Computed values

NaNO2 (Imm2) / DFT (r2SCAN) / effective electron mass in the a direction 2.0 mₑ / effective electron mass in the b direction 3.7 mₑ / me* along c 6.1 mₑ
Fe2HBr6 (P-1) / r²SCAN+U+rVV10 / effective electron mass at 6° to the a* axis 18 mₑ
RbZnSbBr6 (P312) / r²SCAN+rVV10 / in-plane electron effective mass m*ab 1.2 mₑ / me* along c 1.6 mₑ
BaY2S4 (Pnma) / r²SCAN+rVV10 / effective electron mass in the b direction 0.32 mₑ / me* along c 0.65 mₑ / effective electron mass in the a direction 1.1 mₑ
SrCuInS3 (P21/m) / DFT (r2SCAN) / effective electron mass in the b direction 0.27 mₑ / effective electron mass at 10° to the a direction 0.28 mₑ / electron mass 10° off the ab-plane normal 0.42 mₑ
Co2FeSnO6 (R3) / r²SCAN+U / in-plane electron effective mass m*ab 5.7 mₑ / me* along c 16 mₑ
TlTiSbO4 (P21/m) / r²SCAN+rVV10 / effective electron mass in the b direction 0.71 mₑ / conduction-band effective mass normal to the (001) plane 2.4 mₑ / effective electron mass in the a direction 7.2 mₑ
P2Br4 (P-1) / r²SCAN+rVV10 / electron effective mass along an axis tilted 16 degrees from [1−1−1] 0.73 mₑ / electron effective mass along an axis tilted 19 degrees from [1−11] 1.2 mₑ / electron effective mass along an axis tilted 12 degrees from [110] 2.8 mₑ
Na3CoO2 (P42/mnm) / DFT (r2SCAN) / in-plane electron effective mass m*ab 1.2 mₑ / me* along c 2.0 mₑ
Sr3Ce3NpN8 (R-3m) / DFT (r2SCAN) / in-plane electron effective mass m*ab 26 mₑ / me* along c 22 mₑ
Cs3KNa2Bi2 (P3m1) / r²SCAN+rVV10 / in-plane electron effective mass m*ab 0.13 mₑ / me* along c 0.20 mₑ
Rb2SnI2Cl2 (I4/mmm) / r²SCAN+rVV10 / in-plane electron effective mass m*ab 0.24 mₑ / me* along c 2.8 mₑ
CsHf2Br9 (P2/c) / r²SCAN+rVV10 / effective electron mass at 12° to the a* axis 2.0 mₑ / effective mass mn* for electrons 12° away from the c axis 4.1 mₑ / effective electron mass in the b direction 7.5 mₑ
Cs2TcCl5F (I4mm) / r²SCAN+rVV10 / in-plane electron effective mass m*ab 36 mₑ
TbMo2SbO9 (C2/c) / DFT (r2SCAN) / electron effective mass along an axis tilted 9 degrees from [10−1] 2.0 mₑ / electron effective mass along an axis tilted 4 degrees from [101] 3.3 mₑ / effective electron mass in the b direction 3.4 mₑ
Cu2CdSiTe2S2 (Fmm2) / DFT (r2SCAN) / effective electron mass in the a direction 0.22 mₑ / effective electron mass in the b direction 0.24 mₑ / me* along c 0.26 mₑ